Crystal & Symmetry & Case & Theory & Remark & Result \\
\hline
SrHfO3 in the perovskite structure with 1 Al and 1 F substituting for Hf and O, respectively, per 8 f.u. & - & minimum-energy configuration among those sampled, fully optimized, P1 symmetry, a ≤ b ≤ c in pseudocubic notation, monodomain, clamped-cell response at 0 K & LDA & the same calculation in r2SCAN+rVV10 missed its lab check & smallest principal static dielectric constant εs,min 22.8; intermediate principal value of the static permittivity tensor 24.9; static relative permittivity εr (maximum principal value) 34.7 \\
the reaction Mo((CH3)3CN)(NH)* → Mo((CH3)3CN)N* + H* on Mo/N-terminated β-Mo2N(001) & - & - & RPBE//rev-vdW-DF2 & this method puts whole depositions too far uphill; the program warned about an electronic state & surface reaction energy ΔE, each adsorbate in its own cell 0.53 eV \\
m-hafnium(IV) oxide & - & lanthanum–hydrogen defect pair (La_Hf–H_i), charge +1, spin 1/2, about C1 symmetry, nucleus: Hf with 7 O at 2.03 to 2.23 Å, 3.1 Å from the atom with the most spin & DD-PBE0 on HSE06 geometries & - & site spin magnetisation (Voronoi-cell integration) -0.004 electrons \\
SiO2(101) (α-cristobalite, 4.9 single silanols/nm²) & - & band of the Si-O stretch of OH bonded to Hf and Si (mixed with the motion of the slab's own bonds; one mode per cell) at the reacting site after the step Hf-O-H* + SiH3(NiPr2) → Hf-O-SiH3* + HNiPr2 (earlier: HfCl4 binds at O-H and loses Cl as HCl, then H2O replaces the grafted group's Cl with OH, releasing HCl (three times)), 1.6 nm² surface cell & r2SCAN+rVV10 & the product may have lower forms & avg. bond length (stretching bonds) 1.669 Å; bond-projected interatomic force constant in Cartesian coordinates 19.9 eV/Å²; contrib. of named motion to band 59 % \\
clean Ru(0001) & - & reaction Mo(cht)(CO)3 → Mo(cht)(CO)2* + CO* (Mo(cht)(CO)3 = tricarbonyl(cycloheptatriene)molybdenum), supercell area 1.01 nm², p_gas = 10 Pa & transition-state theory on rev-vdW-DF2//r2SCAN+rVV10 & this method missed its lab check on sticking probabilities; a higher saddle may lie on the way; a lower path may exist; the adsorbed molecule has a nearly broken bond; the product can fall back, so it assumes a further step that takes 1 s & log10 of the net rate per site in s⁻¹ at 150 °C, for this reaction in the absence of competing ones -1.7; log10 of the net rate per site in s⁻¹ at 250 °C, for this reaction in the absence of competing ones -1.1; log10 of the net rate per site in s⁻¹ at 350 °C, for this reaction in the absence of competing ones -0.8; log10 of the net rate per site in s⁻¹ at 450 °C, for this reaction in the absence of competing ones -0.5 \\
oxygen vacancy in low-density amorphous InGaZnO4 (5.24 g/cm³) & - & mean across sites & DD-PBE0 & a learned potential made the glass; not checked against measurements; in r2SCAN it would probably ionise first at most sites; a larger cell would probably lower r2SCAN's barrier at most sites & smallest single-jump barrier for the vacancy to move, charge 0 1.59 eV \\
Sc-doped wurtzite ZnO with Sc on 4.17% of cation sites and charge-compensating vacancies on 2.08% of cation sites & - & zero external stress, random alloy modelled by one Zn45Sc2O48 SQS, no domain walls & r²SCAN & the same calculation in r2SCAN+rVV10 missed its lab check; functionals disagree widely & d33 29.9 pm/V; d33,f (clamped film, along c) 15.33 pm/V \\
loss of one H atom from adsorbed CH3CCHCCH3 to the surface, forming CH3CCHCCH2* and H*, on Al-terminated RuAl(100) & - & - & rev-vdW-DF2 & this method missed its lab check & energy barrier for the surface reaction from the adsorbed initial state 1.24 eV \\
beta-Si3N4 & P63/m & C on N's site next to a vacancy of N, charge 0, Cs symmetry, local vibrational mode: the only one, mainly a stretch of Si-C & RPBE at r2SCAN's lattice & - & harmonic wavenumber 1192 1/cm \\
a-InGaZnO (In:Ga:Zn = 1:1:2) & - & Zn atom (with a share of the trapped electrons; neighbours O at 1.97, 2.00 and 2.01 Å; nearest metal In at 2.53 Å; 2.34 Å from the defect) at an O vacancy holding one H (charge -1; as H on metal; the missing O was bonded to 1 In, 1 Ga and 2 Zn; nearest metals Zn at 2.1 Å, In at 2.3 Å, Zn at 2.3 Å, Ga at 2.5 Å and Ga at 3.4 Å) & r²SCAN & not checked against measurements; a learned potential made the glass; metals trap two of the electrons, and in HSE06 such forms are almost never as stable as charge +1; includes a lasting rearrangement of the glass; without the cell's charged background, about 0.2 eV higher per unit of positive charge; with the core hole its sign may differ & initial-state Zn 1s binding energy relative to the average for zinc in the defect-free film 0.78 eV; ΔEB(Zn 1s, initial state) with respect to the same site in the defect-free cell 0.61 eV \\
a-Ta2O5 slab with 4.7 surface OH per nm² & - & reaction O-H* + Hf(NMe2)4 → O-Hf(NMe2)3* + HNMe2 (Hf(NMe2)4 = tetrakis(dimethylamido)hafnium) at a full inhibitor layer of trimethoxy(propyl)silane (bound by Si(nPr)(OMe)3 + H* → SiC5H13O2* + CH4O; 1.6 per nm²), less one molecule per cell,, surface cell area 1.27 nm² & rev-vdW-DF2//r2SCAN+rVV10 & not checked against measurements; a higher saddle may lie on the way; an unconfirmed saddle; one patch of a glass that a learned potential made; the slab has a lower form & apparent activation energy relative to the separated reactants -1.17 eV \\
layer of atomic oxygen adsorbed on the nitrogen-terminated (10-11) face of ε-TaN & - & supercell area of 1.12 nm² & RPBE//rev-vdW-DF2 & not checked against measurements; the surface itself rearranges & ΔEf per adsorbate at 7.1 nm^-2 vs. O2(g), mean -3.48 eV; ΔEf per adsorbate at 10.7 nm^-2 vs. O2(g), mean -3.11 eV \\
polar orthorhombic (Pca21) Hf0.5Zr0.5O2 with Y on 6.25% of the cation sites and compensating vacancies on 1.56% of the O sites & - & (111)-oriented film at +1% biaxial strain, single Hf15Zr15Y2O63 special quasirandom structure, lowest unconstrained polarization-switching path found for 32 formula units & HSE06 on r2SCAN+rVV10 geometries & not checked against measurements & barrier height for polarization switching 32.2 meV per formula unit \\
gaseous V2F6O2 in the saturated vapor over solid VOF3 & - & layered, space group P21/c, Z = 4 per primitive cell & PBE0-D4//rev-vdW-DF2 & the same calculation in rev-vdW-DF2 missed its lab check on differences between like compounds; melting and decomposition are ignored; the volume may be wrong, to judge by measurements & molar fraction at a saturation vapour pressure of 1 Torr 1.9e-10 \\
isolated neutral F–Na atom pair & - & lowest electronic state found, interaction energy divided by the bare nuclear Coulomb repulsion & scalar-relativistic r2SCAN & not checked against measurements & ratio of the interatomic potential to the unscreened nuclear Coulomb repulsion at 0.1 Å 0.531; ratio of the interatomic potential to the unscreened nuclear Coulomb repulsion at 0.125 Å 0.465; ratio of the interatomic potential to the unscreened nuclear Coulomb repulsion at 0.15 Å 0.412; ratio of the interatomic potential to the unscreened nuclear Coulomb repulsion at 0.2 Å 0.332; ratio of the interatomic potential to the unscreened nuclear Coulomb repulsion at 0.25 Å 0.272; ratio of the interatomic potential to the unscreened nuclear Coulomb repulsion at 0.3 Å 0.220 \\
elementary step CH2C(O)CHCCHCH* + O* → CH2C(O)CHCCHC* + OH* on Rh(111) & - & - & harmonic transition-state theory on RPBE//rev-vdW-DF2 & - & lg(kf/s⁻¹) at 200 °C, site-normalised, unit coverages -2.5; lg(kf/s⁻¹) at 300 °C, site-normalised, unit coverages 0.3; lg(kf/s⁻¹) at 400 °C, site-normalised, unit coverages 2.2; log10 kb (s⁻¹ per site, unit coverages) at 300 °C 3.1 \\
In-As bond oxidation in an aqueous medium with H2O2 as the oxidizing agent (InAs represented by an InCl2(H2O)-AsH2 cluster) & - & 3 additional explicit water molecules, 1 M etchant, stepwise oxidation, alternative to the lowest pathway found & LC-ωPBE-D3(BJ)/SMD//B3LYP-D4 & this method missed its lab check; rough, as a constrained structure stands in for a saddle; the metal has fewer neighbors than in many solids, so may react far more easily than its film; the metal may hold too few waters; ωB97M-V's barriers on metals are below measured ones & Gibbs energy of activation at 25 °C taken as the largest increase from the reactants or any preceding minimum 142.4 kJ mol⁻¹ \\
Ru_3/AlN(10-10) (clean surface) & - & lowest-energy structure found, unreacted with the surface & GGA-PBEsol & the same calculation in r2SCAN+rVV10 missed its lab check; the flat form isn't level & average adatom–adatom binding energy per atom of the cluster, isolated-adatom reference (positive = attractive) 0.89 eV; E_(N−1) + E1 − EN (adsorbed clusters and isolated adatom) 0.88 eV; E/atom above the bulk metal 2.88 eV; mean adsorption energy per atom relative to free atoms (positive = exothermic) 4.88 eV \\
isolated neutral P–Zr atom pair & - & lowest electronic state found, classical scattering, repulsive part of the potential, vs. center-of-mass energy & scalar-relativistic Hartree-Fock & not checked against measurements & transport cross-section σtr at E = 100 eV 3.99 Å²; transport cross-section σtr at E = 300 eV 2.37 Å²; transport cross-section σtr at E = 1000 eV 1.13 Å²; transport cross-section σtr at E = 3000 eV 0.537 Å² \\
fcc Cu symmetric tilt Σ5 (310)/[001] GB with Sb solute & - & A = 0.81 nm² per solute & r²SCAN & only its sign was checked against measurements & change in ideal work of separation per segregant atom, Rice-Wang thermodynamic model, segregant remaining at its as-fractured site (negative if embrittling) -0.90 eV; change in work of separation per unit area (solute left in its as-cleaved position) -0.18 J/m^2 \\
isolated TiO2(001) slab of 4 cation layers cleaved from bulk anatase (I41/amd) & - & without adsorbed species & LDA on r2SCAN+rVV10 geometries & not checked against measurements & γ_surf (mean of both faces) 1.3 J/m^2; unsigned vacuum potential jump ΔV_vac between opposite faces 0.00 eV \\
dinickel silicide & No. 62 & chlorine interstitial (Cl_i) & RPBE + defect scattering theory & not checked against measurements & direction-averaged residual resistivity per atomic percent in the dilute limit 34.4 μΩ cm per at.% \\
an isolated pair of neutral In and Hf atoms & - & lowest electronic state found & scalar-relativistic r2SCAN & - & splitting between the two lowest-energy electron configurations found (R = 1.5 Å) 0.04 eV; splitting between the two lowest-energy electron configurations found (R = 1.6 Å) 0.03 eV; splitting between the two lowest-energy electron configurations found (R = 1.8 Å) 0.01 eV; splitting between the two lowest-energy electron configurations found (R = 2 Å) 0.19 eV; splitting between the two lowest-energy electron configurations found (R = 2.2 Å) 0.13 eV; splitting between the two lowest-energy electron configurations found (R = 2.4 Å) 0.08 eV \\
second intermediate in the aqueous cleavage of the Si-Ge bond of SiH(GeH3)(SiH3)-GeH3 (a cluster model of SiGe) by water & - & 3 further explicit waters, in pure water, associative path; at this point: with the bond broken and a new group on the center & ωB97M-V/SMD//B3LYP-D4 & - & IAO-derived charge of the silicon center 0.69 e; IAO charge on the leaving Ge -0.35 e; Si–O Wiberg index for the newly created bond 0.72 \\